At the LDA level, a ZrSSe (Se-Zr-S from the bottom) on SnS<sub>2</sub> bilayer in AbC CbA stacking (site order bottom to top, uppercase = anion, coherently strained layers) (remark: not checked against measurements) shows a relative energy ΔE (reference: AbC AcB stacking) of 62.86 meV per unit cell, an interlayer spacing d (between the facing atomic planes) of 3.525 Å and a potential step (top vacuum minus bottom vacuum) of -62.8 mV.
At the LDA level, SnSSe over PtSe<sub>2</sub> (Se, Sn and S planes from the bottom up) at the AbC AcB/AbC BaC midpoint stacking (site order bottom to top, uppercase = anion, coherently strained layers) (remark: not checked against measurements; rough, as the gap is nearly or fully closed) shows a relative energy ΔE (reference: AbC AcB stacking) of 18.92 meV per unit cell, an interlayer spacing d (between the facing atomic planes) of 2.946 Å and a potential step (top vacuum minus bottom vacuum) of -196.3 mV.